Relaxed structures from a DFT study of a neutral Zn atom on In's site in clean InN(10-10)

They can include metastable forms and reference structures, such as a clean host or a free molecule. Learned potentials proposed many of the starting structures, and made any amorphous part.

A slab (H16In79N80Zn, net moment 1 μB), relaxed in r2SCAN+rVV10 with the first 48 atoms held:
176
Lattice="14.1508 0 0 0 11.4112 0 0 0 27.5" pbc="T T F"
H 0 5.147 6
H 3.538 5.147 6
H 7.075 5.147 6
H 10.613 5.147 6
H 0 10.852 6
H 3.538 10.852 6
H 7.075 10.852 6
H 10.613 10.852 6
H 0 2.487 6.701
H 3.538 2.487 6.701
H 7.075 2.487 6.701
H 10.613 2.487 6.701
H 0 8.193 6.701
H 3.538 8.193 6.701
H 7.075 8.193 6.701
H 10.613 8.193 6.701
In 0 0 7.658
In 3.538 0 7.658
In 7.075 0 7.658
In 10.613 0 7.658
N 0 2.165 7.658
N 3.538 2.165 7.658
N 7.075 2.165 7.658
N 10.613 2.165 7.658
In 0 5.706 7.658
In 3.538 5.706 7.658
In 7.075 5.706 7.658
In 10.613 5.706 7.658
N 0 7.87 7.658
N 3.538 7.87 7.658
N 7.075 7.87 7.658
N 10.613 7.87 7.658
In 1.769 2.853 8.68
In 5.307 2.853 8.68
In 8.844 2.853 8.68
In 12.382 2.853 8.68
N 1.769 5.018 8.68
N 5.307 5.018 8.68
N 8.844 5.018 8.68
N 12.382 5.018 8.68
In 1.769 8.558 8.68
In 5.307 8.558 8.68
In 8.844 8.558 8.68
In 12.382 8.558 8.68
N 1.769 10.723 8.68
N 5.307 10.723 8.68
N 8.844 10.723 8.68
N 12.382 10.723 8.68
N 1.767 2.14 10.702
N 5.307 2.14 10.702
N 8.847 2.14 10.702
N 12.382 2.14 10.702
In 1.767 5.672 10.72
In 5.307 5.672 10.72
In 8.846 5.672 10.72
In 12.382 5.672 10.721
N 1.768 7.846 10.703
N 5.307 7.846 10.703
N 8.846 7.846 10.703
N 12.382 7.846 10.703
In 1.768 11.377 10.721
In 5.307 11.377 10.721
In 8.845 11.377 10.721
In 12.382 11.377 10.721
In -0.001 2.83 11.74
In 3.536 2.83 11.735
In 7.077 2.83 11.735
In 10.614 2.83 11.74
In -0.001 8.537 11.739
In 3.537 8.537 11.736
In 7.076 8.537 11.736
In 10.614 8.536 11.739
N -0.001 4.994 11.757
N 3.537 4.993 11.751
N 7.076 4.993 11.751
N 10.614 4.994 11.757
N -0.001 10.7 11.757
N 3.537 10.699 11.754
N 7.076 10.699 11.754
N 10.614 10.7 11.757
N 3.535 2.138 13.774
N 7.078 2.138 13.774
N 10.616 2.139 13.781
N 14.148 2.139 13.781
In 3.535 5.677 13.791
In 7.078 5.677 13.791
In 10.616 5.677 13.798
In 14.148 5.677 13.798
N 3.536 7.844 13.778
N 7.077 7.844 13.778
N 10.615 7.843 13.78
N 14.149 7.843 13.78
In -0.001 11.383 13.799
In 3.537 11.383 13.795
In 7.077 11.383 13.795
In 10.614 11.383 13.799
In 1.769 2.829 14.797
In 5.307 2.83 14.787
In 8.844 2.829 14.797
In 12.382 2.831 14.804
N 1.769 4.993 14.815
N 5.307 4.993 14.806
N 8.844 4.993 14.815
N 12.382 4.994 14.826
In 1.768 8.539 14.794
In 5.307 8.539 14.79
In 8.845 8.539 14.794
In 12.382 8.538 14.8
N 1.769 10.7 14.819
N 5.307 10.699 14.813
N 8.845 10.7 14.819
N 12.382 10.701 14.822
N 1.769 2.136 16.842
N 5.307 2.131 16.826
N 8.845 2.136 16.842
N 1.768 7.839 16.843
N 5.307 7.84 16.84
N 8.845 7.839 16.843
N 12.382 7.839 16.848
N 12.382 2.138 16.855
In 1.761 5.669 16.867
In 5.307 5.672 16.854
In 8.852 5.669 16.867
In 12.382 5.668 16.885
In 1.77 11.378 16.877
In 5.307 11.373 16.871
In 8.843 11.378 16.877
In 12.382 11.378 16.879
In 0.006 2.847 17.834
In 3.547 2.829 17.831
In 7.066 2.829 17.831
In 10.608 2.847 17.834
In 0 8.554 17.827
In 3.536 8.559 17.816
In 7.077 8.559 17.816
In 10.613 8.554 17.827
N 0.003 5.004 17.898
N 3.542 4.993 17.867
N 7.071 4.993 17.867
N 10.61 5.004 17.898
N 0.001 10.709 17.89
N 3.539 10.709 17.891
N 7.074 10.709 17.891
N 10.612 10.709 17.89
N 0.016 2.133 19.927
N 3.589 2.144 19.908
N 7.024 2.144 19.908
N 10.597 2.133 19.927
N 0.004 7.826 19.917
N 3.536 7.811 19.908
N 7.077 7.811 19.908
N 10.609 7.826 19.917
In 3.55 0.001 20.013
In 7.063 0.001 20.013
In 0 5.669 20.023
In 3.478 5.665 19.953
In 7.135 5.665 19.953
In 10.613 5.669 20.023
In 0.004 11.389 20.01
In 10.609 11.389 20.01
Zn 5.307 2.871 20.459
N 5.307 4.818 20.64
In 5.307 8.718 20.635
In 1.82 2.989 20.675
In 8.793 2.989 20.675
In 12.382 2.998 20.68
In 1.774 8.723 20.668
In 8.839 8.722 20.668
In 12.382 8.714 20.671
N 1.778 10.741 20.938
N 5.307 10.719 20.94
N 8.835 10.741 20.938
N 12.382 10.736 20.939
N 1.768 5.017 20.967
N 8.845 5.017 20.967
N 12.382 5.02 20.954

A slab (H16In79N80Zn, net moment 1 μB), relaxed in r2SCAN+rVV10 with the first 48 atoms held:
176
Lattice="14.1508 0 0 0 11.4112 0 0 0 27.5" pbc="T T F"
H 0 5.147 6
H 3.538 5.147 6
H 7.075 5.147 6
H 10.613 5.147 6
H 0 10.852 6
H 3.538 10.852 6
H 7.075 10.852 6
H 10.613 10.852 6
H 0 2.487 6.701
H 3.538 2.487 6.701
H 7.075 2.487 6.701
H 10.613 2.487 6.701
H 0 8.193 6.701
H 3.538 8.193 6.701
H 7.075 8.193 6.701
H 10.613 8.193 6.701
In 0 0 7.658
In 3.538 0 7.658
In 7.075 0 7.658
In 10.613 0 7.658
N 0 2.165 7.658
N 3.538 2.165 7.658
N 7.075 2.165 7.658
N 10.613 2.165 7.658
In 0 5.706 7.658
In 3.538 5.706 7.658
In 7.075 5.706 7.658
In 10.613 5.706 7.658
N 0 7.87 7.658
N 3.538 7.87 7.658
N 7.075 7.87 7.658
N 10.613 7.87 7.658
In 1.769 2.853 8.68
In 5.307 2.853 8.68
In 8.844 2.853 8.68
In 12.382 2.853 8.68
N 1.769 5.018 8.68
N 5.307 5.018 8.68
N 8.844 5.018 8.68
N 12.382 5.018 8.68
In 1.769 8.558 8.68
In 5.307 8.558 8.68
In 8.844 8.558 8.68
In 12.382 8.558 8.68
N 1.769 10.723 8.68
N 5.307 10.723 8.68
N 8.844 10.723 8.68
N 12.382 10.723 8.68
N 1.768 2.139 10.702
N 5.306 2.14 10.702
N 8.844 2.14 10.702
N 12.383 2.14 10.702
In 1.768 5.671 10.721
In 5.306 5.671 10.72
In 8.844 5.672 10.72
In 12.383 5.672 10.72
N 1.768 7.846 10.702
N 5.306 7.846 10.702
N 8.844 7.846 10.703
N 12.383 7.846 10.702
In 1.768 11.377 10.722
In 5.305 11.377 10.721
In 8.844 11.377 10.721
In 12.385 11.377 10.722
In 0 2.829 11.739
In 3.537 2.83 11.737
In 7.075 2.831 11.735
In 10.614 2.831 11.735
In 0 8.537 11.738
In 3.537 8.536 11.737
In 7.075 8.537 11.736
In 10.615 8.537 11.735
N 0 4.993 11.755
N 3.537 4.993 11.753
N 7.075 4.994 11.753
N 10.614 4.994 11.753
N 0.002 10.701 11.763
N 3.537 10.699 11.758
N 7.075 10.7 11.756
N 10.614 10.7 11.754
N -0.001 2.136 13.779
N 3.536 2.136 13.777
N 7.076 2.139 13.776
N 10.614 2.139 13.776
In 0 5.676 13.796
In 3.534 5.676 13.794
In 7.074 5.678 13.794
In 10.616 5.677 13.793
N -0.001 7.844 13.778
N 3.535 7.843 13.777
N 7.075 7.845 13.778
N 10.617 7.844 13.776
In 0.005 11.382 13.809
In 3.535 11.381 13.801
In 7.072 11.384 13.796
In 10.617 11.384 13.793
In 1.768 2.827 14.797
In 5.305 2.833 14.79
In 8.845 2.834 14.789
In 12.382 2.833 14.795
N 1.767 4.989 14.814
N 5.306 4.995 14.813
N 8.845 4.996 14.812
N 12.382 4.995 14.819
In 1.766 8.54 14.793
In 5.304 8.537 14.791
In 8.848 8.539 14.786
In 12.384 8.539 14.796
N 1.775 10.702 14.84
N 5.306 10.699 14.821
N 8.844 10.701 14.814
N 12.38 10.7 14.821
N 1.763 2.129 16.841
N 5.309 2.136 16.834
N 8.845 2.139 16.84
N 12.378 2.137 16.841
N 1.763 7.833 16.834
N 5.3 7.837 16.841
N 8.854 7.842 16.836
N 12.382 7.841 16.844
In 1.767 5.662 16.871
In 5.295 5.665 16.87
In 8.851 5.671 16.866
In 12.384 5.671 16.877
In 1.778 11.372 16.911
In 5.287 11.379 16.879
In 8.853 11.383 16.863
In 12.385 11.378 16.88
In 3.534 2.826 17.829
In 10.614 2.849 17.826
In 7.074 2.861 17.807
In 14.148 2.854 17.823
In 0.003 8.547 17.828
In 7.08 8.545 17.794
In 3.523 8.562 17.807
In 10.618 8.564 17.82
N -0.001 5.008 17.893
N 3.533 4.988 17.879
N 7.077 5.013 17.874
N 10.612 5.003 17.888
N 3.554 10.707 17.934
N 7.074 10.701 17.867
N 10.608 10.718 17.898
N 14.145 10.7 17.889
Zn 3.46 0.007 19.893
In 7.116 0.004 19.936
N 3.542 2.03 19.878
N 7.08 2.143 19.903
N 10.609 2.13 19.921
N 14.126 2.124 19.9
N 0.034 7.831 19.921
N 3.495 7.798 19.894
N 7.078 7.833 19.901
N 10.616 7.841 19.909
In 3.506 5.643 20.002
In 0.026 5.67 20.025
In 7.069 5.663 19.995
In 10.616 5.686 20.003
In 0.014 11.388 20.012
In 10.62 11.387 20.022
In 5.263 2.983 20.626
In 5.268 8.64 20.58
N 5.197 10.735 20.612
In 1.793 2.918 20.655
In 8.845 3.027 20.673
In 12.383 3.025 20.675
In 8.85 8.719 20.663
In 12.405 8.703 20.668
In 1.787 8.816 20.653
N 1.767 4.946 20.945
N 5.298 5.009 20.914
N 8.843 5.049 20.942
N 12.384 5.047 20.944
N 12.388 10.724 20.945
N 1.854 10.832 20.859
N 8.824 10.743 20.953

A slab (H16In79N80Zn, net moment 1 μB), relaxed in r2SCAN+rVV10 with the first 48 atoms held:
176
Lattice="14.1508 0 0 0 11.4112 0 0 0 27.5" pbc="T T F"
H 0 5.147 6
H 3.538 5.147 6
H 7.075 5.147 6
H 10.613 5.147 6
H 0 10.852 6
H 3.538 10.852 6
H 7.075 10.852 6
H 10.613 10.852 6
H 0 2.487 6.701
H 3.538 2.487 6.701
H 7.075 2.487 6.701
H 10.613 2.487 6.701
H 0 8.193 6.701
H 3.538 8.193 6.701
H 7.075 8.193 6.701
H 10.613 8.193 6.701
In 0 0 7.658
In 3.538 0 7.658
In 7.075 0 7.658
In 10.613 0 7.658
N 0 2.165 7.658
N 3.538 2.165 7.658
N 7.075 2.165 7.658
N 10.613 2.165 7.658
In 0 5.706 7.658
In 3.538 5.706 7.658
In 7.075 5.706 7.658
In 10.613 5.706 7.658
N 0 7.87 7.658
N 3.538 7.87 7.658
N 7.075 7.87 7.658
N 10.613 7.87 7.658
In 1.769 2.853 8.68
In 5.307 2.853 8.68
In 8.844 2.853 8.68
In 12.382 2.853 8.68
N 1.769 5.018 8.68
N 5.307 5.018 8.68
N 8.844 5.018 8.68
N 12.382 5.018 8.68
In 1.769 8.558 8.68
In 5.307 8.558 8.68
In 8.844 8.558 8.68
In 12.382 8.558 8.68
N 1.769 10.723 8.68
N 5.307 10.723 8.68
N 8.844 10.723 8.68
N 12.382 10.723 8.68
N 1.77 2.14 10.701
N 5.306 2.14 10.701
N 8.84 2.142 10.703
N 12.386 2.142 10.703
In 1.769 5.671 10.721
In 5.306 5.671 10.721
In 8.842 5.671 10.721
In 12.384 5.671 10.721
N 1.769 7.845 10.702
N 5.307 7.845 10.702
N 8.843 7.845 10.702
N 12.383 7.845 10.702
In 1.77 11.378 10.72
In 5.306 11.378 10.72
In 8.842 11.378 10.721
In 12.384 11.378 10.721
In 0.006 2.829 11.744
In 3.538 2.829 11.74
In 7.069 2.828 11.744
In 10.613 2.83 11.732
In 0.002 8.537 11.737
In 3.538 8.535 11.737
In 7.074 8.537 11.737
In 10.613 8.537 11.733
N 0.002 4.993 11.758
N 3.538 4.993 11.755
N 7.074 4.993 11.757
N 10.613 4.994 11.752
N 0.001 10.7 11.756
N 3.538 10.697 11.752
N 7.074 10.7 11.756
N 10.613 10.7 11.75
N 0.013 2.141 13.785
N 3.537 2.131 13.771
N 7.062 2.141 13.785
N 10.613 2.14 13.772
In 0.006 5.675 13.799
In 3.538 5.676 13.795
In 7.07 5.675 13.798
In 10.613 5.678 13.791
N 0.002 7.842 13.777
N 3.537 7.843 13.778
N 7.073 7.842 13.777
N 10.613 7.844 13.774
In 0.007 11.385 13.798
In 3.537 11.377 13.795
In 7.068 11.385 13.798
In 10.613 11.384 13.79
In 1.79 2.818 14.827
In 5.284 2.818 14.827
In 8.84 2.83 14.783
In 12.386 2.83 14.784
N 1.773 4.986 14.818
N 5.303 4.986 14.817
N 8.844 4.994 14.813
N 12.382 4.994 14.814
In 1.769 8.537 14.798
In 5.305 8.537 14.797
In 8.843 8.54 14.786
In 12.383 8.54 14.786
N 1.77 10.699 14.824
N 5.304 10.699 14.824
N 8.844 10.7 14.808
N 12.382 10.701 14.809
N 8.843 2.137 16.831
N 12.383 2.137 16.831
N 1.767 7.806 16.836
N 5.307 7.806 16.835
N 8.844 7.843 16.836
N 12.382 7.844 16.836
In 1.79 0.011 16.875
In 5.284 0.011 16.875
N 1.839 2.17 16.876
N 5.234 2.17 16.876
In 1.786 5.628 16.881
In 5.287 5.628 16.88
In 8.847 5.674 16.864
In 12.38 5.674 16.865
In 8.841 11.378 16.863
In 12.386 11.378 16.863
In 0.028 2.833 17.783
Zn 3.536 2.83 17.773
In 7.047 2.832 17.78
In 10.613 2.849 17.806
In 3.537 8.541 17.79
In 0.009 8.559 17.8
In 7.065 8.559 17.798
In 10.613 8.56 17.811
N 3.538 4.891 17.881
N 7.081 4.993 17.876
N 10.613 5.005 17.884
N 14.145 4.994 17.879
N 0.01 10.712 17.869
N 3.537 10.675 17.865
N 7.065 10.712 17.867
N 10.613 10.714 17.878
N 3.533 2.112 19.778
N 7.093 2.119 19.878
N 10.613 2.13 19.899
N 14.134 2.12 19.879
In 3.528 5.673 19.938
N 3.536 7.821 19.891
N 7.075 7.835 19.896
N 10.612 7.832 19.902
N 14.149 7.834 19.897
In 7.105 5.686 19.97
In 10.613 5.68 19.999
In 14.123 5.684 19.978
In 3.535 11.387 19.955
In 7.079 11.378 19.983
In 10.613 11.388 19.994
In 14.147 11.379 19.985
In 5.276 2.949 20.533
In 1.795 2.962 20.541
In 1.772 8.724 20.642
In 5.301 8.726 20.639
In 8.841 3.011 20.651
In 12.385 3.011 20.652
In 8.844 8.719 20.658
In 12.381 8.719 20.659
N 5.307 4.991 20.827
N 1.764 4.998 20.852
N 8.846 5.033 20.947
N 12.378 5.032 20.948
N 1.772 10.742 20.92
N 5.301 10.744 20.917
N 8.844 10.739 20.935
N 12.38 10.738 20.935

A slab (H16In79N80Zn, net moment 1 μB), relaxed in r2SCAN+rVV10 with the first 48 atoms held:
176
Lattice="14.1508 0 0 0 11.4112 0 0 0 27.5" pbc="T T F"
H 0 5.147 6
H 3.538 5.147 6
H 7.075 5.147 6
H 10.613 5.147 6
H 0 10.852 6
H 3.538 10.852 6
H 7.075 10.852 6
H 10.613 10.852 6
H 0 2.487 6.701
H 3.538 2.487 6.701
H 7.075 2.487 6.701
H 10.613 2.487 6.701
H 0 8.193 6.701
H 3.538 8.193 6.701
H 7.075 8.193 6.701
H 10.613 8.193 6.701
In 0 0 7.658
In 3.538 0 7.658
In 7.075 0 7.658
In 10.613 0 7.658
N 0 2.165 7.658
N 3.538 2.165 7.658
N 7.075 2.165 7.658
N 10.613 2.165 7.658
In 0 5.706 7.658
In 3.538 5.706 7.658
In 7.075 5.706 7.658
In 10.613 5.706 7.658
N 0 7.87 7.658
N 3.538 7.87 7.658
N 7.075 7.87 7.658
N 10.613 7.87 7.658
In 1.769 2.853 8.68
In 5.307 2.853 8.68
In 8.844 2.853 8.68
In 12.382 2.853 8.68
N 1.769 5.018 8.68
N 5.307 5.018 8.68
N 8.844 5.018 8.68
N 12.382 5.018 8.68
In 1.769 8.558 8.68
In 5.307 8.558 8.68
In 8.844 8.558 8.68
In 12.382 8.558 8.68
N 1.769 10.723 8.68
N 5.307 10.723 8.68
N 8.844 10.723 8.68
N 12.382 10.723 8.68
N 1.771 2.138 10.7
N 5.306 2.137 10.7
N 8.842 2.138 10.7
N 12.382 2.14 10.701
In 1.772 5.672 10.72
In 5.306 5.671 10.72
In 8.841 5.672 10.72
In 12.382 5.671 10.719
N 1.772 7.847 10.702
N 5.306 7.845 10.7
N 8.841 7.847 10.702
N 12.382 7.846 10.7
In 1.778 11.376 10.727
In 5.307 11.375 10.726
In 8.837 11.376 10.726
In 12.383 11.378 10.72
In 0.002 2.83 11.732
In 3.54 2.826 11.74
In 7.072 2.827 11.739
In 10.611 2.83 11.731
N 0 4.993 11.748
N 10.612 4.993 11.748
In 0.001 8.537 11.731
In 3.541 8.536 11.74
In 7.072 8.536 11.74
In 10.611 8.537 11.731
N 3.538 4.991 11.752
N 7.074 4.991 11.751
N 0.003 10.7 11.751
N 3.545 10.701 11.776
N 7.071 10.7 11.772
N 10.612 10.699 11.75
N 0 2.139 13.772
N 3.535 2.131 13.774
N 7.075 2.132 13.773
N 10.612 2.139 13.772
In 0.001 5.676 13.788
In 3.546 5.672 13.794
In 7.064 5.672 13.794
In 10.61 5.676 13.788
N -0.001 7.842 13.769
N 3.544 7.841 13.778
N 7.065 7.84 13.777
N 10.612 7.842 13.77
In 0.006 11.386 13.792
In 3.562 11.378 13.835
In 7.052 11.378 13.83
In 10.609 11.386 13.79
In 1.771 2.833 14.786
In 5.305 2.794 14.814
In 8.84 2.833 14.783
In 12.381 2.834 14.783
N 1.768 4.995 14.808
N 5.305 4.966 14.807
N 8.842 4.995 14.806
N 12.381 4.995 14.806
In 1.77 8.533 14.781
In 8.84 8.532 14.779
In 12.381 8.54 14.778
In 5.305 8.565 14.801
N 1.769 10.694 14.813
N 8.845 10.693 14.809
N 12.382 10.702 14.804
N 5.312 10.717 14.903
N 5.302 2.041 16.828
N 1.76 2.134 16.832
N 8.845 2.134 16.831
N 12.379 2.139 16.833
N 1.774 7.842 16.832
N 5.299 7.809 16.824
N 8.831 7.843 16.831
N 12.38 7.845 16.827
In 1.774 5.669 16.864
In 5.301 5.651 16.856
In 8.831 5.67 16.861
In 12.38 5.675 16.859
In 1.796 11.378 16.865
Zn 5.296 11.391 16.854
In 8.812 11.379 16.857
In 12.381 11.382 16.855
In 3.562 2.809 17.781
In 7.042 2.811 17.777
In 0 2.855 17.804
In 10.607 2.857 17.8
In 0.002 8.559 17.796
In 3.553 8.597 17.77
In 7.047 8.591 17.765
In 10.607 8.557 17.791
N 3.619 10.745 17.809
N 6.988 10.743 17.8
N 3.535 4.973 17.865
N 7.07 4.974 17.863
N 10.609 5.011 17.871
N 14.148 5.01 17.874
N 0.005 10.714 17.866
N 10.601 10.713 17.858
N 3.536 2.13 19.896
N 7.063 2.132 19.892
N 10.608 2.133 19.894
N 14.144 2.131 19.897
N 3.523 7.827 19.862
N 7.073 7.827 19.859
N 10.614 7.833 19.886
N 14.142 7.833 19.89
In 3.533 11.393 19.913
In 7.051 11.397 19.905
In 3.526 5.67 19.963
In 7.073 5.67 19.96
In 10.61 5.678 19.986
In 14.145 5.679 19.99
In 10.617 11.394 19.963
In 14.14 11.391 19.977
In 1.767 3.013 20.646
In 5.299 3.031 20.641
In 8.833 3.016 20.638
In 1.765 8.711 20.629
In 5.298 8.661 20.614
In 8.837 8.704 20.613
In 12.378 8.72 20.648
In 12.377 3.016 20.657
N 5.298 10.704 20.84
N 8.817 10.737 20.842
N 1.765 5.034 20.927
N 8.837 5.037 20.922
N 12.376 5.036 20.934
N 5.301 5.053 20.92
N 1.779 10.738 20.879
N 12.372 10.743 20.926

A slab (H16In79N80Zn, net moment 1 μB), relaxed in r2SCAN+rVV10 with the first 48 atoms held:
176
Lattice="14.1508 0 0 0 11.4112 0 0 0 27.5" pbc="T T F"
H 0 5.147 6
H 3.538 5.147 6
H 7.075 5.147 6
H 10.613 5.147 6
H 0 10.852 6
H 3.538 10.852 6
H 7.075 10.852 6
H 10.613 10.852 6
H 0 2.487 6.701
H 3.538 2.487 6.701
H 7.075 2.487 6.701
H 10.613 2.487 6.701
H 0 8.193 6.701
H 3.538 8.193 6.701
H 7.075 8.193 6.701
H 10.613 8.193 6.701
In 0 0 7.658
In 3.538 0 7.658
In 7.075 0 7.658
In 10.613 0 7.658
N 0 2.165 7.658
N 3.538 2.165 7.658
N 7.075 2.165 7.658
N 10.613 2.165 7.658
In 0 5.706 7.658
In 3.538 5.706 7.658
In 7.075 5.706 7.658
In 10.613 5.706 7.658
N 0 7.87 7.658
N 3.538 7.87 7.658
N 7.075 7.87 7.658
N 10.613 7.87 7.658
In 1.769 2.853 8.68
In 5.307 2.853 8.68
In 8.844 2.853 8.68
In 12.382 2.853 8.68
N 1.769 5.018 8.68
N 5.307 5.018 8.68
N 8.844 5.018 8.68
N 12.382 5.018 8.68
In 1.769 8.558 8.68
In 5.307 8.558 8.68
In 8.844 8.558 8.68
In 12.382 8.558 8.68
N 1.769 10.723 8.68
N 5.307 10.723 8.68
N 8.844 10.723 8.68
N 12.382 10.723 8.68
N 1.766 2.131 10.693
N 5.308 2.131 10.693
N 8.844 2.14 10.699
N 12.381 2.14 10.699
In 1.779 5.669 10.722
In 5.295 5.669 10.722
In 8.841 5.67 10.719
In 12.384 5.67 10.719
N 1.778 7.845 10.7
N 5.296 7.845 10.7
N 8.844 7.843 10.699
N 12.382 7.843 10.699
In 1.791 11.371 10.745
In 5.283 11.37 10.745
In 8.84 11.379 10.72
In 12.386 11.379 10.72
In 0.005 2.828 11.727
In 7.069 2.828 11.727
In 10.612 2.83 11.73
N 0.002 4.992 11.745
N 3.537 4.96 11.744
N 7.072 4.992 11.745
N 10.612 4.992 11.746
In 0.004 8.53 11.727
In 7.07 8.53 11.727
In 10.612 8.537 11.727
In 3.537 8.57 11.75
N 0.001 10.692 11.74
N 7.074 10.691 11.74
N 10.613 10.698 11.744
In 3.537 2.786 11.753
N 3.538 10.723 11.824
N 3.535 2.039 13.759
N 7.075 2.131 13.764
N 10.611 2.137 13.77
N 14.147 2.131 13.764
In 0.011 5.673 13.786
In 3.536 5.655 13.778
In 7.061 5.673 13.786
In 10.612 5.678 13.783
N 0.011 7.841 13.769
N 3.536 7.807 13.76
N 7.061 7.841 13.769
N 10.612 7.845 13.768
In 0.044 11.377 13.782
Zn 3.534 11.395 13.78
In 7.028 11.376 13.781
In 10.612 11.383 13.782
In 5.274 2.788 14.75
N 1.849 10.726 14.743
N 5.224 10.726 14.743
In 1.797 2.788 14.75
In 8.836 2.831 14.77
In 12.387 2.831 14.77
N 1.77 4.961 14.797
N 5.302 4.96 14.797
N 8.84 4.994 14.798
N 12.383 4.994 14.799
In 8.834 8.539 14.767
In 12.389 8.54 14.767
In 1.793 8.576 14.753
In 5.279 8.575 14.752
N 8.828 10.702 14.787
N 12.395 10.702 14.788
N 1.768 2.13 16.819
N 5.301 2.13 16.819
N 8.841 2.135 16.822
N 12.38 2.135 16.823
In 1.769 5.667 16.834
In 5.302 5.667 16.833
In 8.84 5.672 16.848
In 12.381 5.672 16.849
N 1.769 7.839 16.802
N 5.3 7.839 16.802
N 8.841 7.842 16.819
N 12.381 7.842 16.819
In 1.787 11.374 16.797
In 5.28 11.375 16.796
In 8.836 11.379 16.837
In 12.386 11.379 16.838
In 0.004 2.851 17.784
In 3.535 2.851 17.785
In 7.066 2.85 17.783
In 10.611 2.852 17.791
In 3.535 8.544 17.782
In 0.006 8.554 17.778
In 7.064 8.553 17.777
In 10.611 8.555 17.786
N 0.015 10.711 17.839
N 7.054 10.711 17.837
N 10.61 10.711 17.85
N 0.001 5.005 17.861
N 3.535 5.005 17.862
N 7.069 5.004 17.86
N 10.611 5.006 17.864
N 3.535 10.701 17.855
N 3.535 2.129 19.883
N 7.07 2.127 19.879
N 10.61 2.127 19.885
N 14.149 2.127 19.88
N 3.534 7.827 19.879
N 7.071 7.829 19.873
N 10.611 7.829 19.88
N 14.149 7.829 19.874
In 7.066 11.388 19.949
In 3.534 5.672 19.974
In 7.071 5.674 19.972
In 10.611 5.674 19.978
In 14.149 5.674 19.973
In 0.001 11.387 19.951
In 3.532 11.39 19.959
In 10.61 11.387 19.96
In 1.765 3.012 20.642
In 5.304 3.012 20.641
In 8.84 3.009 20.64
In 12.381 3.009 20.641
In 1.765 8.704 20.633
In 5.304 8.702 20.632
In 8.84 8.707 20.629
In 12.381 8.709 20.631
N 1.766 5.032 20.922
N 5.304 5.033 20.922
N 8.839 5.03 20.918
N 12.381 5.03 20.919
N 1.766 10.73 20.893
N 5.302 10.729 20.888
N 8.835 10.733 20.884
N 12.383 10.734 20.889
